When MoSnS<sub>4</sub> (I-4, tetragonal) is calculated with r2SCAN, the formation energy is -0.40 eV/atom.
When MgYCu<sub>4</sub> (F-43m, cubic) is calculated with r²SCAN-L, the formation energy is -0.23 eV/atom.
When Co<sub>2</sub>HfGe<sub>2</sub> (I4/mmm, tetragonal) is calculated with HSE06, the formation energy is -0.26 eV/atom.
When güggenite (MgCu<sub>2</sub>O<sub>3</sub>) is calculated with r²SCAN+rVV10, the formation energy is -1.46 eV/atom.
We ran r²SCAN+rVV10 on MgScIrNi (F-43m, cubic) and found that its formation energy is -0.57 eV/atom.
When CdGaPSe (R3m, rhombohedral) is calculated with GAM, the formation energy is -0.34 eV/atom.
We ran PET-OMat-S (machine-learned potential) on GeSn<sub>2</sub> (P3m1, trigonal) and found that its formation energy is 0.06 eV/atom.
When Ge<sub>7</sub>Si (R3m, rhombohedral) is calculated with r²SCAN+SOC, the formation energy is 0.01 eV/atom.
When AgCu2Al3 (P-3m1) is calculated with PET-MAD-S 1.6 (machine-learned potential), the formation energy is -0.06 eV/atom.
When HfAuAl (P63/mmc) is calculated with WC, the formation energy is -0.57 eV/atom.
When La4Te2Se2HF3 (Cm) is calculated with PET-MAD-S 1.6 (machine-learned potential), the formation energy is -2.82 eV/atom.
We ran HSE06 on AgScSiSe<sub>4</sub> (I-4, tetragonal) and found that its formation energy is -0.87 eV/atom.
We ran rSCAN on Li<sub>2</sub>CdZnSb<sub>2</sub> (R3m, rhombohedral) (remark: doubtful: it includes the strain energy of another functional's geometry) and found that its formation energy is -0.44 eV/atom.
We ran PBEsol+D3 on KLi<sub>2</sub>P (Fm-3m, cubic) and found that its formation energy is -0.47 eV/atom.
When YZn2Al2 (I4/mmm) is calculated with PBEsol, the formation energy is -0.43 eV/atom.
When Mg4VSbAs6 (Cm) is calculated with r2SCAN, the formation energy is -0.35 eV/atom.